Simulation summary

InGa<sub>4</sub>P<sub>4</sub>Sb (R3m), [11-20]–[1-100] shear strain: +6.75% by SG4 => E<sub>strained</sub> − E<sub>unstrained</sub> 12.92 meV per atom, shear stress component 2.670 GPa